Task: estimate the r2SCAN+rVV10 result for GePb3C3Sn [#25].
Answer: theoretical band gap 0.00 eV

Q: What does PBE+D3(BJ) give for a 2D sheet of Ti3ZrN4Cl4 [#35] (2 layers)?
A: The mean nearest-neighbour (NN) spacing is 2.164 Å, the thickness d from the bottommost to the topmost atom is 13.20 Å and the average spacing between adjacent layers is 7.855 Å.

Q: What does PBE+D3(BJ) give for a neutral aluminum vacancy (site 2 of 3) in Al3PAs2 [#9] (36-atom cell, from the pure elements) (remark: doubtful: it includes the strain energy of another functional's geometry)?
A: The ΔEf is 4.40 eV.

Task: estimate the DFT (LDA) result for a sheet of LiBiCl4 [C2/m] (1 layer).
Answer: electron affinity (EA) 4.83 eV

Task: estimate the PET-OMat-S (machine-learned potential) result for the (11-20) surface of Ni2CoSi6 [#164] (3.8 Å film).
Answer: surface energy γ 1.37 J/m²

Q: What does DFT-PBE give for a neutral Ga vacancy in a sheet of GaTe (under +2.4% of biaxial strain in its plane, 36-atom cell, Te-rich)?
A: The ΔEf is 1.70 eV.

Q: What does DFT-PBEsol give for the (001) surface of FeB-type titanium monosilicide [#62] (10.0 Å film) (remark: doubtful: it includes the strain energy of another functional's geometry)?
A: The surface energy γ is 2.70 J/m².

Q: What does DFT-PBEsol give for a (110) film of ScVSi4 (about 8 Å thick (on the ordered crystal's own axes))?
A: The unit-cell parameter a is 4.763 Å, the lattice constant b is 8.563 Å, the mean nearest-neighbour (NN) spacing is 2.471 Å and the thickness d from the bottommost to the topmost atom is 7.036 Å.

Task: estimate the DFT-PBE result for the (10-10) surface of wurtzite aluminum nitride (13.5 Å film).
Answer: theoretical band gap 2.66 eV
In the lab, bulk AlN (adamantine, P63mc) shows a band gap of 6.2 eV (300 K).

Task: estimate the HSE06+D3(BJ) result for the (10-10) surface of Na2MgPb [P63/mmc] (4.5 Å film).
Answer: theoretical direct band gap 0.477 eV

Q: What does DFT-PBEsol give for the (010) surface of AlScN2 [#12] (6.0 Å film)?
A: The mean nearest-neighbour (NN) spacing is 1.940 Å, the film thickness t from the outermost nuclear positions is 4.824 Å and the min. internuclear distance is 1.861 Å.

Q: What does HSE06@PBE give for the (001) surface of lithium hexafluoroplatinate(IV) [#136] (9.2 Å film)?
A: The ionization energy is 8.53 eV.

Q: What does SevenNet-0 (machine-learned potential) give for Zn6Zr3Nb2Hf [#35]?
A: The heat of formation is -0.12 eV/atom.

Task: estimate the DFT-PBE result for Ga2Al4ZnAgHf4 [#2].
Answer: D(E) averaged from about 0.4 eV below to about 0.4 eV above EF 0.542 states/eV per atom and ΔE_mix vs. C2/m Hf4AgZnAl6 and C2/m Hf4AgZnGa6 -11.17 meV/atom

Q: What does DFT-r2SCAN give for Cd2SeS [#115]?
A: The Debye temperature ΘD from the average sound velocity is 197.5 K.

Q: What does DFT-PBE give for a neutral yttrium antisite on the lanthanum site in lanthanum yttrium oxide [#12] (30-atom cell, from the pure elements) (remark: doubtful: it includes the strain energy of another functional's geometry)?
A: The ΔEf is -0.47 eV.